Computed values

SnGa₂ZnO₆ (space group #146) by r2SCAN meta-GGA → volume 10.5 Å³ per atom
CuC₂N₃ (space group #63) by PBEsol+D3 → electron effective mass 0.33 electron masses
BiSr₃O₆ (space group #148), uniaxial strain ε = -1% along [0001] by DFT-LDA → volume 16.0 Å³ per atom
Mo6SnPb (space group Pm-3), -1.5% biaxial strain in the (001) plane by PET-OMAD-S (machine-learned potential) → volume 16.2 Å³ per atom
Pb₂SnSi₁₃ (space group #111), +2.4% biaxial strain parallel to (001) by r2SCAN meta-GGA (remark: doubtful: the gap is so narrow that the bands may be crossed or inverted) → computed smallest direct gap 0.065 eV
SbB₃N₄ (space group #8) by DFT-LDA (remark: doubtful: it includes the strain energy of another functional's geometry) → formation energy -0.80 eV per atom
Pt₂IrGe₄ (space group #12) by r2SCAN meta-GGA → density of states within about 0.2 eV of the Fermi level 0.244 states/eV per atom
NiCo₂Fe₅ (space group #160), +2.4% biaxial strain parallel to (0001) by MEAM (force field) → energy relative to the unstrained cell 15.90 meV/atom, mean in-plane stress, positive in tension 8.848 GPa
infinite-layer CuCaO₂ by LAK → volume 12.1 Å³ per atom
Ar (space group #225), at a pressure of 4.5 GPa by TM → hole mass (harmonic mean over directions) 1.652 m_e
Ni₈RhV₂ (space group #12) by r2SCAN meta-GGA → formation energy -0.15 eV per atom
Co₆TiSi₅ (space group #65), at a pressure of 1.5 GPa by DFT (PBEsol) → volume 10.6 Å³ per atom
BaKP (space group #216), +1.2% biaxial strain parallel to (110) by DFT (PBEsol) → energy relative to the unstrained cell 1.174 meV/atom, mean in-plane stress, positive in tension 0.518 GPa
Sn₅CdO₆, 2D slab by r2SCAN meta-GGA (remark: doubtful) → ionization energy 5.00 eV
Al₈C₂S₇O (space group #8), -0.75% biaxial strain parallel to (010) by MS-PBEl → volume 18.8 Å³ per atom
CuNi₂S₆ (space group #12), in the Ni₂CuSe₆ lattice by PBEsol+DMFT → computed band gap 0.00 eV
MnAu₄Te₄ (space group #121) by PBEsol+SOC → magnetic moment 0.44 μB per atom
In₂Au₂Co (space group #156) by HSEsol (remark: doubtful) → volume 19.2 Å³ per atom
Cu₂UP₂ (space group #164) by TM → magnetic moment 0.40 μB per atom
LaMnNP (space group P4/nmm), +3% biaxial strain in the (001) plane by DFT (PBEsol) → volume 14.9 Å³ per atom
ScB₃N₄ (space group #8) by GFN1-xTB (tight binding) → volume 8.2 Å³ per atom
ZnTi₂N (space group #166), uniaxial [11̄00] strain of +2.4%, laterally clamped by r2SCAN meta-GGA → computed band gap 0.00 eV
GeBiSbTe₄, 2D slab by rev-vdW-DF2 → ionization energy 5.21 eV
Ni₃Pt₄Co₃Mn₂ (space group #10), +4.5% biaxial strain parallel to (001) by DFT (PBEsol) → density of states within about 0.4 eV of the Fermi level 1.332 states/eV per atom, spin polarisation near the Fermi level -26.22 %, largest spin moment on one atom 3.304 μB, energy relative to the unstrained cell 26.70 meV/atom, mean in-plane stress, positive in tension 5.780 GPa
SnInPS₆ (space group #146) by DFT (PBEsol) → hole mass (harmonic mean over directions) 0.627 m_e
Pb7SnSe8 (space group Fm-3m), +1% biaxial strain in the (001) plane, other dimensions held by r2SCAN meta-GGA → energy relative to the unstrained cell 2.387 meV/atom, mean in-plane stress, positive in tension 1.329 GPa
In₂CuAuO₂Se₂ (space group #115), in the AuCuBi₂O₂Se₂ lattice by sX-LDA → computed band gap 0.00 eV
Ge₂SnS₂Te (space group #156) by DFT (PBEsol) → formation energy -0.26 eV per atom
Pt₄CoMn₃ (space group #12) by PBEsol+DMFT (remark: not the ground state) → largest lasting moment of a d shell in the paramagnet 3.840 μB, largest instantaneous moment of a d shell 3.960 μB
AgAsF₄ (space group #31), in the AgSbF₄ lattice by DFT (PBEsol) → mean distance to the nearest neighbour 2.020 Å, mean distance from the As site to its 6 nearest neighbours 2.162 Å
TaTiAl10 (space group R-3), -1.5% biaxial strain in the (11-20) plane by DFT (PBEsol) → computed band gap 0.00 eV
TiW3S7Te (space group P3m1) by rVV10 → elastic constant C33 57.06 GPa, elastic constant C44 10.56 GPa, Poisson's ratio (Hill average) 0.260